Relaxed structures from a DFT study of the aqueous oxidation of the Si-Si bond of Si(OH)3-SiH2F (a cluster model of silicon) by H2O2; 3 further explicit waters, multistep oxidation

They can include metastable forms and fragments. Learned potentials proposed many of the starting structures.

The reactants' complex (1 F, 13 H, 8 O and 2 Si atoms, singlet), relaxed in B3LYP-D4 in a continuum of water:
24
pbc="F F F"
O 1.54 2.416 1.774
Si 0.517 1.241 1.23
O 1.467 -0.095 1.317
O 0.009 1.518 -0.314
Si -1.43 1.062 2.534
F -1.2 2.079 3.825
O -1.954 -0.641 0.601
O -2.148 -0.073 -0.707
O 0.745 -1.849 -2.529
O 1.588 0.791 -2.305
O 0.179 -2.187 0.124
H 1.209 3.324 1.836
H 0.239 -3.113 0.403
H 0.628 1.309 -1.077
H -1.62 -0.256 3.179
H -2.671 1.577 1.915
H -1.249 -1.331 0.443
H -1.422 0.604 -0.735
H 1.4 -2.453 -2.914
H -0.044 -1.947 -3.087
H 1.309 -0.141 -2.467
H 1.425 1.257 -3.139
H 0.389 -2.167 -0.843
H 1.093 -0.927 0.937

The products' complex (1 F, 13 H, 8 O and 2 Si atoms, singlet), relaxed in B3LYP-D4 in a continuum of water:
24
pbc="F F F"
O 1.221 0.038 -0.224
Si 0.141 1.169 0.276
O 0.306 1.551 1.851
O 0.347 2.533 -0.564
Si -2.346 -0.729 -0.074
F -2.566 -1.322 1.428
O -1.37 0.557 0.039
O 1.134 -2.134 1.336
O -0.319 -0.733 3.258
O 1.299 -0.361 -2.966
O 0.547 2.263 -3.215
H 1.26 -0.809 0.305
H 0.089 0.829 2.487
H 0.426 2.486 -1.559
H -3.672 -0.31 -0.552
H -1.731 -1.817 -0.854
H -0.205 -0.825 4.217
H 2.001 -2.435 1.648
H 0.688 -1.759 2.129
H -1.246 -0.969 3.081
H 1.284 -0.332 -1.981
H 0.596 -0.983 -3.209
H 1.276 2.774 -3.599
H 0.84 1.318 -3.258

An intermediate (1 F, 13 H, 8 O and 2 Si atoms, singlet), relaxed in B3LYP-D4 in a continuum of water:
24
pbc="F F F"
O 0.441 1.905 -2.606
Si 0.244 0.908 -1.299
O -1.406 0.87 -1.104
O 0.939 1.646 0.021
Si 1.01 -1.307 -1.51
F 0.66 -1.393 -3.205
O 2.346 -0.508 0.9
O 1.337 -1.429 0.41
O -0.59 -1.071 1.984
O -2.584 -1.15 0.351
O -0.419 1.477 2.444
H 1.335 2.217 -2.815
H -1.92 1.687 -1.209
H -3.426 -0.867 0.741
H 2.471 -1.51 -1.699
H 0.103 -2.439 -1.177
H 3.173 -0.87 0.532
H 1.628 1.076 0.436
H 0.23 -1.245 1.345
H -1.423 -1.159 1.394
H -0.548 -0.082 2.235
H -2.292 -0.402 -0.223
H -0.024 1.733 1.579
H -1.284 1.913 2.474
